Computed values

RPBE ΔSCF on r2SCAN+rVV10 geometries run on gaseous dimethyl disulfide (Me2S2), C atom (bonded to 3 H and S; one of 2 alike), isolated molecule finished: core-level C 1s binding energy (from the vacuum level, calibrated to one measured line) = 291.00 eV, core-level C 1s binding-energy shift (relative to C bonded to 4 H in gaseous CH4) = 0.16 eV
HSE06 ΔSCF on r2SCAN+rVV10 geometries run on hydroxylated monoclinic HfO2(-111), with 2.3 terminal OH and 2.3 bridging OH per nm², C atom (in CH3O; bonded to 3 H and O) of reacted SiMe3(OMe) (split into C3H9Si (on O) and CH3O (on Hf)), coverage 0.76 per nm² (remark: its lab check passed, but had no case like this; other products may be lower) finished: core-level C 1s binding energy (from the vacuum level of the adsorbate-free surface, calibrated to one measured line) = 291.21 eV
r2SCAN ΔSCF on r2SCAN+rVV10 geometries run on bare amorphous InGaZnO4, C atom (bonded to 3 H and Pt; one of 3 alike) of intact adsorbed Pt(MeCp)Me3, coverage 0.86 per nm² (remark: its lab check passed, but had no case like this; one small patch, and a learned potential made the glass) finished: core-level C 1s binding energy (from the vacuum level of the adsorbate-free surface, calibrated to one measured line) = 290.00 eV
PBEsol ΔSCF on r2SCAN+rVV10 geometries run on gaseous tert-butanol (tBuOH), C atom (bonded to O and 3 C), isolated molecule finished: core-level C 1s binding energy (from the vacuum level, calibrated to one measured line) = 292.31 eV, core-level C 1s binding-energy shift (relative to C bonded to 4 H in gaseous CH4) = 1.47 eV
HSE06 ΔSCF on r2SCAN+rVV10 geometries run on gaseous dicobalt hexacarbonyl tert-butylacetylene (CCTBA), C atom (bonded to 2 C and 2 Co), isolated molecule finished: core-level C 1s binding energy (from the vacuum level, calibrated to one measured line) = 290.28 eV, core-level C 1s binding-energy shift (relative to C bonded to 4 H in gaseous CH4) = -0.56 eV
PBEsol ΔSCF on r2SCAN+rVV10 geometries run on clean MgO(100) slab, C atom (bonded to 3 H and N; one of 8 alike) of intact adsorbed Hf(NMe2)4, coverage 0.71 per nm² (remark: its lab check passed, but had no case like this) finished: core-level C 1s binding energy (from the vacuum level of the adsorbate-free surface, calibrated to one measured line) = 289.97 eV
PBEsol ΔSCF on r2SCAN+rVV10 geometries run on (101) surface of α-cristobalite SiO₂ bearing 2.4 trimethylsiloxy and 2.4 OH groups per square nanometer, C atom (in a molecule with no bond to the surface; bonded to H, N and C; one of 2 alike) of intact adsorbed pyridine, coverage 0.61 per nm² (remark: its lab check passed, but had no case like this; one of several forms of this termination) finished: core-level C 1s binding energy (from the vacuum level of the adsorbate-free surface, calibrated to one measured line) = 290.91 eV
RPBE ΔSCF on r2SCAN+rVV10 geometries run on Ir(111) with a quarter monolayer of O adsorbed at fcc hollows in a (2×2) pattern, C atom (in CH3Ga; bonded to 3 H and Ga) of reacted GaMe3 (split into CH3Ga (on Ir) and 2 × CH3 (on Ir)), coverage 0.98 per nm² (remark: its lab check passed, but had no case like this; other products may be lower) finished: core-level C 1s binding energy (from the Fermi level, calibrated to one measured line) = 283.80 eV